Q: What does PBEsol give for the band of the bend of OH bonded to two Hf (the highest in wavenumber of 5 such; one mode per cell) at the reacting site before the step O-H* + MoO2Cl2 → O-MoO2Cl* + HCl on HfO2 (amorphous, surface OH: 6.7 nm⁻²) (supercell cross-section 1.2 nm²) (remark: not checked against measurements; one small patch, and a learned potential made the glass)?
A: The out-of-plane IR intensity per cell is 11 km/mol.

Task: estimate the RPBE//rev-vdW-DF2 result for the reaction SiH4* → SiH3* + H* on Si-terminated NbSi2(10-12) precovered with 7.8 CH3O per nm² (1.53 nm² cell) (remark: the surface itself rearranges; an adsorbed state may be short-lived; it may split as it lands; the layer rearranges into a higher form than its reference, and a lower one may exist; no saddle was found on the path).
Answer: maximum energy along the proposed reaction path, relative to the adsorbed reactant 1.21 eV

Q: What does r2SCAN give for the Zn–Fe complex (ZnGa–FeGa) in beta-Ga2O3 (C2/m, #12) (most stable configuration of each charge state) (remark: the supercell may bias an open shell's anisotropy; not checked against measurements)?
A: The strain derivative of the defect formation energy, dE_f/dε, for biaxial tension in the (001) plane, q = -1, EF at the VBM is -79 meV/% and the ∂E_form/∂ε for [100] uniaxial loading with free lateral relaxation, tensile strain positive, charge -1, Fermi energy at the VBM is -23 meV/%.

Task: estimate the r2SCAN-D4//rev-vdW-DF2 result for solid Ga(C8H14NO)(NMe2)2 (C8H14NO has SMILES CC([O-])=CC(C)=NC(C)C) (molecular crystal, sp. gr. P21/c, Z(primitive) = 4) (remark: the same calculation in rev-vdW-DF2 missed its lab check on differences between like compounds; melting and decomposition are ignored; this method overstates metal-organics' vapor pressures, on average over tenfold).
Answer: log10 vapour pressure (Pa) at 25 °C -0.3, log10 vapour pressure (Pa) at 50 °C 1.1, log10 vapour pressure (Pa) at 100 °C 3.5, log10 vapour pressure (Pa) at 150 °C 5.3 and sublimation point at 1 Torr 342 K